DFT results

When (NH4)2Mn(SO4)F3 (P2_1/c) is calculated with r2SCAN+U+rVV10, the magnetic moment is 0.0 μB per atom. When ZnV2O4 (P1) is calculated with r2SCAN+U, the magnetic moment is 0.0 μB per atom. When K3Ac2PuS6 (C2/m) is calculated with r2SCAN+rVV10, the magnetic moment is 0.4 μB per atom. We ran r2SCAN on Rh4PdB2 (Ima2) and found that its magnetic moment is 0.1 μB per atom. We ran r2SCAN on AgPtF4 (I4/mcm) and found that its magnetic moment is 0.0 μB per atom. When Sc6CoCu5 (Immm) is calculated with r2SCAN, the magnetic moment is 0.0 μB per atom. We ran r2SCAN+U+rVV10 on K3Cr2Cl7 (I4/mmm) and found that its magnetic moment is 0.7 μB per atom. We ran r2SCAN on Fr2Pt3O8 (C2/m) and found that its magnetic moment is 0.0 μB per atom. We ran r2SCAN+rVV10 on Cs4USe4 (I-42m) and found that its magnetic moment is 0.2 μB per atom. When MnPd9Ga2 (P4/mmm) is calculated with r2SCAN, the magnetic moment is 0.0 μB per atom. When LaCeMn2Sb2O2 (P4mm) is calculated with r2SCAN, the magnetic moment is 0.1 μB per atom. When Tl2RuCl2F4 (P-1) is calculated with r2SCAN, the magnetic moment is 0.0 μB per atom. We ran r2SCAN+U on BaCeInBr6 (P-31c) and found that its magnetic moment is 0.1 μB per atom. We ran r2SCAN on CrCo2Ir (Ama2) and found that its magnetic moment is 0.2 μB per atom. When Na6IrO6 (R-3) is calculated with r2SCAN, the magnetic moment is 0.0 μB per atom. When YScCr2B8 (P2/m) is calculated with r2SCAN, the magnetic moment is 0.0 μB per atom. We ran r2SCAN+U+rVV10 on Cs2RbVBr6 (Fm-3m) and found that its magnetic moment is 0.2 μB per atom. When FrGdO2 (P6_3/mmc) is calculated with r2SCAN, the magnetic moment is 0.0 μB per atom. We ran r2SCAN+U on Ca2MnAl2Si3O13 (P2_1/m) and found that its magnetic moment is 0.1 μB per atom. When NaLiFe2Si4O12 (C2) is calculated with r2SCAN+U, the magnetic moment is 0.0 μB per atom. When Fe4O2(O3)(AsO4)3(O2)2 (Cmm2) is calculated with r2SCAN+U, the magnetic moment is 0.0 μB per atom. We ran r2SCAN on K3Pu2VS6 (C2/m) and found that its magnetic moment is 1.0 μB per atom. When Zr4RuBi2 (I4/mcm) is calculated with r2SCAN, the magnetic moment is 0.1 μB per atom. We ran r2SCAN+U on MgGa2V3O8 (C2/m) and found that its magnetic moment is 0.0 μB per atom. We ran r2SCAN on Hf2NbFe8Al (R3m) and found that its magnetic moment is 1.3 μB per atom. We ran r2SCAN on Sc2CrPd9 (P4/mmm) and found that its magnetic moment is 0.0 μB per atom. When GdPd2Au3 (Imm2) is calculated with r2SCAN, the magnetic moment is 1.2 μB per atom. When W2MnB2 (Immm) is calculated with r2SCAN, the magnetic moment is 0.4 μB per atom. When Y2CoGa (P4/mmm) is calculated with r2SCAN, the magnetic moment is 0.0 μB per atom. When Mg3MnBr8 (R-3m) is calculated with r2SCAN+U+rVV10, the magnetic moment is 0.0 μB per atom. When EuBS3O12 (C2/c) is calculated with r2SCAN, the magnetic moment is 0.4 μB per atom. We ran r2SCAN+rVV10 on Rb2Ce2TiSe6 (C2/m) and found that its magnetic moment is 0.2 μB per atom.